We ran r2SCAN+rVV10 and r2SCAN on WOCl$_{4}$ (I4, tetragonal) (remark: signs depend on the cell's orientation) and found that its piezo coefficient d14 is -0.5 pC/N, its piezo coefficient d15 is 3.1 pC/N, its piezo coefficient d31 is -6.0 pC/N and its piezo coefficient d33 is 21.5 pC/N.
When ZnAl$_{2}$TeSe$_{3}$ (P1, triclinic) is calculated with r2SCAN+rVV10 and r2SCAN (remark: signs depend on the cell's orientation), the piezo coefficient d31 is -0.1 pC/N, the piezo coefficient d32 is 0.0 pC/N, the piezo coefficient d33 is -0.1 pC/N, the piezo coefficient d34 is -0.4 pC/N, the piezo coefficient d35 is -0.8 pC/N and the piezo coefficient d36 is 3.0 pC/N.
When GeTeSe (P1) is calculated with r2SCAN+rVV10 and r2SCAN (remark: signs depend on the cell's orientation), the piezo coefficient d11 is -2.9 pC/N, the piezo coefficient d12 is 0.3 pC/N, the piezo coefficient d13 is 9.3 pC/N, the piezo coefficient d14 is -10.9 pC/N, the piezo coefficient d15 is -11.0 pC/N and the piezo coefficient d16 is -14.9 pC/N.
When chalcopyrite CuFeS$_{2}$ is calculated with r2SCAN and HSE06 (remark: signs depend on the cell's orientation), the piezo coefficient d14 is -0.9 pC/N and the piezo coefficient d36 is 2.5 pC/N.